bare Ru(0001), reaction HfCl4 → HfCl3* + Cl* at a full inhibitor layer of butylamine (bound by BuNH2 → C4H10N* + ½ H2; 2.5 per nm²), 1.57 nm² cell
functional: rev-vdW-DF2//r2SCAN+rVV10
remark: not checked against measurements; the inhibitors move aside, over an unknown barrier
TS energy relative to separated reactants: -1.49 eV
inhibitor-induced shift in transition-state energy (inhibited minus uninhibited surface, each at its best site): 0.84 eV
reaction energy to the adsorbed products, relative to the separated reactants: -1.81 eV

a-Al2O3 with a surface OH coverage of 7.2 per nm², reaction O-H* + MoOCl4 → O-MoOCl3* + HCl at a full inhibitor layer of bis(dimethylamino)dimethylsilane (bound by SiMe2(NMe2)2 + H* → SiC4H12N* + C2H7N; 1.8 per nm²), 1.11 nm² surface unit cell
functional: r2SCAN+rVV10
remark: not checked against measurements; from a constrained structure, not a true saddle; one patch of a glass that a learned potential made; the products lie above the transition state; the slab has a lower form
TS energy relative to separated reactants: -0.79 eV
inhibitor-induced shift in transition-state energy (inhibited minus uninhibited surface, each at its best site): 0.48 eV

α-cristobalite SiO2(101) with 4.9 Q3 silanols (single Si-OH) per nm², reaction O-Zr(C5H5)(NMe2)2* + O3 → O-Zr(NMe2)2(C5H5O3)* (oxidant's insertion; following O-H* + ZrCp(NMe2)3 → O-Zr(C5H5)(NMe2)2* + HNMe2; the grafted Zr is bonded to one O of the surface), surface cell area 1.63 nm²
functional: HSE06-D3(BJ)//r2SCAN+rVV10
remark: not checked against measurements; one determinant describes ozone poorly
transition state energy with respect to the isolated reactants: 0.18 eV
ΔE‡_rev: 1.04 eV

clean Co(0001) surface, reaction [C5H14NSi]* + Hf(NMe2)4 → NMe2* + [C5H14NSi]Hf(NMe2)3* (Hf(NMe2)4 = tetrakis(dimethylamido)hafnium) at a full inhibitor layer of (dimethylamino)trimethylsilane (bound by SiMe3(NMe2) → SiC5H14N* + ½ H2; 2.0 per nm²), less one molecule per cell,, 1.47 nm² surface unit cell
functional: r2SCAN+rVV10
remark: not checked against measurements; a structure isn't fully relaxed; from a constrained structure, not a true saddle
TS energy relative to separated reactants: 0.94 eV
barrier height measured from the adsorbed state: 2.10 eV

a-InGaZnO4 at a surface coverage of 6.9 OH/nm², reaction O-H* + SiHCl3 → O-SiHCl2* + HCl (first ligand exchange), 1.16 nm² surface cell
functional: RPBE//r2SCAN+rVV10
remark: r2SCAN+rVV10 missed its lab check on barriers; a higher saddle may lie on the way; one patch of a glass that a learned potential made
ETS relative to the separated reactants: 0.16 eV
reverse activation barrier Ea,r with respect to the adsorbed products: 0.38 eV

clean Mo(110) surface, etch step CH3F(g) → CH3 (on 3 Mo) + F (on 3 Mo) (CH3F breaking its C-F bond), surface unit cell of 1.12 nm²
functional: RPBE//r2SCAN+rVV10
remark: not checked against measurements
TS energy relative to separated reactants: 1.11 eV
activation barrier in the reverse direction: 2.87 eV

TiN (100), bare, reaction Mo(PhEt)2 → Mo(PhEt)* + PhEt* (Mo(PhEt)2 = bis(ethylbenzene)molybdenum) at a full inhibitor layer of pyridine (bound by pyridine → C5H4N* + ½ H2; 4.5 per nm²), 1.78 nm² surface unit cell
functional: optB88-vdW//r2SCAN+rVV10
remark: not checked against measurements; a structure isn't fully relaxed; from a constrained structure, not a true saddle
TS energy relative to separated reactants: 7.76 eV
inhibitor-induced shift in transition-state energy (inhibited minus uninhibited surface, each at its best site): 7.92 eV

clean Pt(111) surface, reaction RuCp2 → C10H9Ru* + H* (by C-H scission; RuCp2 = bis(cyclopentadienyl)ruthenium), 1.07 nm² surface unit cell
functional: RPBE//r2SCAN+rVV10
remark: r2SCAN+rVV10 missed its lab check on barriers; a higher saddle may lie on the way; its electronic state is in doubt
TS energy relative to separated reactants: 1.69 eV

amorphous SiC:H dielectric whose H atomic fraction is 42% (represented by Si40C44H60), reaction Si-H + H2O → Si-OH + H2 of one molecule with one Si-H bond, one 1.48 Å bond taken as typical, bond lengths at the attacked Si: 1.48 Å to H and 1.92, 1.93, 2.03 Å to C, outgoing H attached to 1 Si
functional: rev-vdW-DF2 on r2SCAN+rVV10 geometries
remark: barely checked against measurements; the glass is a bond-switching model; probably about 0.2 eV too low, to judge by coupled cluster on molecules
ETS (vs. free gas + empty glass): 1.91 eV
E_act with respect to the molecule's most favorable state next to the bond: 1.99 eV

amorphous HfO2 with 6.7 OH per nm², reaction O-H* + Hf(NMe2)4 → O-Hf(NMe2)3* + HNMe2 (Hf(NMe2)4 = tetrakis(dimethylamido)hafnium) at a full inhibitor layer of methanethiol (bound by MeSH + OH* → CH3S* + H2O; 3.3 per nm²), less one molecule per cell,, 1.19 nm² cell
functional: rev-vdW-DF2//r2SCAN+rVV10
remark: not checked against measurements; one patch of a glass that a learned potential made
TS energy relative to separated reactants: -1.07 eV
barrier height measured from the adsorbed state: 0.02 eV
inhibitor-induced shift in transition-state energy (inhibited minus uninhibited surface, each at its best site): 0.59 eV
reaction energy to the adsorbed products, relative to the separated reactants: -1.47 eV
energy of the separated products relative to the separated reactants: -1.47 eV

Si3N4 glass, reaction Si-N + H2 → Si-H + H-N of one molecule with one Si-N bond, one bond chosen as representative, 1.74 Å long, coordination 4 N at the attacked Si and 3 Si at the leaving N, angles to the bond at that N 109° and 130°
functional: rev-vdW-DF2 on r2SCAN+rVV10 geometries
remark: barely checked against measurements; a learned potential made the glass; probably about 0.2 eV too low, to judge by coupled cluster on molecules; the attacked bond doesn't fully break
ETS (vs. free gas + empty glass): 2.15 eV
E_act with respect to the molecule's most favorable state next to the bond: 1.45 eV

clean W(110) surface, reaction [C2H5O]* + HfI4 → I* + [C2H5O]HfI3 at a full inhibitor layer of ethanol (bound by EtOH → C2H5O* + ½ H2; 6.7 per nm²), 1.48 nm² surface unit cell
functional: optB88-vdW//r2SCAN+rVV10
remark: not checked against measurements; a lower path may exist; from a constrained structure, not a true saddle
TS energy relative to separated reactants: 0.13 eV
barrier height measured from the adsorbed state: 0.89 eV

SiN:H (amorphous, H content 20 at.%, model Si44N62H26), reaction Si-H + HBr → Si-Br + H2 of one molecule with one Si-H bond, one representative 1.47 Å bond, attacked Si coordinated by 1 H and 3 N, leaving H by 1 Si
functional: r2SCAN+rVV10
remark: barely checked against measurements; the glass is a bond-switching model; probably about 0.2 eV too low, to judge by coupled cluster on molecules; the highest of 2 saddles
ETS (vs. free gas + empty glass): 1.35 eV
E_act with respect to the molecule's most favorable state next to the bond: 0.81 eV